Formula	Symmetry	System	Functional	Remark	Result	expt.
CaAgPtGe2	I-4m2	-	r²SCAN	-	300 K lattice-scattering resistivity in the basal plane 34.86 micro-ohm cm; c-axis electron-phonon resistivity at 300 K 20.75 micro-ohm cm; λe-ph 0.701; electron mean free path λ (300 K) 4.972 nm	-
Ca2AlC4	I4/mmm	-	SevenNet-0 (machine-learned potential)	-	average volume per atom 14.8 Å^3/atom	-
TaZr3C2N2	P-6m2	-	GGA-PBEsol	-	formation energy from the elements -1.30 eV/atom	-
Cd3ZnTe4	Pmm2	-	HSE	-	formation energy from the elements -0.60 eV/atom	-
nitrogen	P6_3/mmc	+1.5% uniaxial strain along [11-20]	r2SCAN+D3(BJ)	-	strain energy -0.288 meV/atom; uniaxial stress (+ tensile, − compressive) 0.079 GPa	-
SnSiO4	Cmmm	+2% biaxial strain in the (010) plane	GGA-PBEsol	-	strain energy 16.64 meV/atom; average in-plane stress (tensile positive) 13.10 GPa	-
beta-gallium(II) sulfide	-	-	r2SCAN+D3(BJ)	-	lattice parameter a 3.579 angstrom; c-axis lattice parameter 15.50 angstrom; mass density 3.930 g cm⁻³; mean distance to the closest neighbouring atom 2.326 angstrom; minimum first-shell coordination distance d_min of S 2.326 angstrom; longest S–neighbour distance in the first coordination sphere 2.326 angstrom	a = 3.586 Å (GaS type), density = 3.86 g/cm³ (298 K)
HfZrCTe	P6_3mc	-	r²SCAN	-	D(E) averaged from about 0.2 eV below to about 0.2 eV above EF 0.221 states/eV per atom	-
Zr2CSi	Pmn2_1	-	GGA-PBEsol	without LO-TO splitting	highest phonon wavenumber at q = 0 (without LO–TO splitting) 499 1/cm	-
LiIn2NbO6	R3	-	r²SCAN	without LO-TO splitting	highest phonon wavenumber at q = 0 (without LO–TO splitting) 733 1/cm	-
Zn4AlGa3P4O4	P1	-	MACE-MPA-0 (machine-learned potential)	-	average volume per atom 15.9 Å^3/atom	-
LaLuSbTe	R3m	-	HSE	-	computed energy gap 0.00 eV	-